DFT results

formula; symmetry; system; method; remark; result; measured
RaGa₂H₆; R3m; -; HSE06+D3(BJ); -; volume 15.9 Å³/atom; -
V₂Nb₂CN₃; Amm2; -; optB88-vdW; -; density of states within about 0.2 eV of the Fermi level 0.531 states/eV per atom; -
B-Ta₂O₅; C2/c; -1.5% biaxial strain in the (001) plane, other dimensions held; HSE06+BSE; -; "binding energy of the lowest direct exciton 0.592 eV; energy of the lowest bright exciton 4.494 eV; refractive index at 589 nm with excitons 2.410"; unstrained Ta2O5 (phase not stated): refractive index 2.24 (single crystal, at 514.5 nm)
TiSiC₂; Pmn2₁; -; GGA-PBEsol; -; "shear modulus (Hill average) 73.54 GPa; Young's modulus (Hill average) 195.3 GPa; Poisson's ratio (Hill average) 0.328; longitudinal speed of sound in a polycrystal 8.945 km/s; transverse speed of sound in a polycrystal 4.526 km/s"; -
LuScTa₂O₈; C2; -; WC; doubtful: it includes the strain energy of another functional's geometry; formation energy -3.33 eV/atom; -
Cs₄Ca₂TeS₃; Cm; -; HSE06 hybrid DFT; -; volume 41.5 Å³/atom; -
CrCuSi₂Te₆; R3; -; r2SCAN meta-GGA; -; calculated band gap 0.00 eV; -
ScSi₂; P6/mmm; -; DFT-LDA; -; "density of states within about 0.2 eV of the Fermi level 0.575 states/eV per atom; mean Fermi velocity 6.157 10⁵ m/s"; -